Within r²SCAN, the (010) surface of Mg(ClO4)2 (P21/c) (ending in O over Cl and O) is found to have a calculated gap at face of 5.63 eV.
Within r2SCAN+U, a (001)-oriented surface of Ca2CoTeO6 (P21/c, monoclinic) (terminated by a half-occupied layer of Ca2O2 over 2 O) is found to have a calculated gap at face of 2.48 eV.
Within r²SCAN, a (100)-oriented surface of Cu3PSe2S2 (Pmn21, orthorhombic) (terminated by a half-occupied layer of Cu over S) is found to have a calculated gap at face of 0.81 eV.
Within r2SCAN+rVV10, the (102) surface of TeF4 (P212121) (ending in F over 2 F, F and Te2F3) is found to have a calculated gap at face of 4.83 eV.
A (10-10)-oriented surface of LaSeF (P63/mmc, hexagonal) (terminated by F (out of LaF) over La (out of LaF) and 2 Se) was studied in r²SCAN, where its calculated gap at face equals 2.14 eV.
Within r2SCAN+U+rVV10, the (01-1) surface of CoSeO4·5H2O (P-1) (ending in H (out of OH3) over H (out of OH), O, half a plane of O, H, H, half a plane of O, O (out of OH), SeH, OH2 (out of OH3) and H) is found to have a calculated gap at face of 3.24 eV.
A (010)-oriented surface of CsSmMnSe3 (Cmcm, orthorhombic) (terminated by Cs over 2 Se) was studied in r2SCAN+rVV10 (remark: 4f levels left out), where its calculated gap at face equals 2.02 eV.
The (001) surface of Cu2WO4 (P-1) (ending in half a plane of Cu over CuO) was studied in r²SCAN, where its calculated gap at face equals 1.10 eV.